DFT results

* B1 MgO, v_{Mg}–Na_{Mg}, charge -1, spin 1, about C2v symmetry, nucleus: Mg with 6 O at 2.02 to 2.17 Å, 2.17 Å from the atom with the most spin, mean of 2 alike: PBEsol on HSE06 geometries (remark: the isotropic part lacks core polarization) isotropic HFCC of magnesium-25 1.45 MHz, axial component b of the ²⁵Mg hyperfine tensor (A_∥ = A_iso + 2b) -0.32 MHz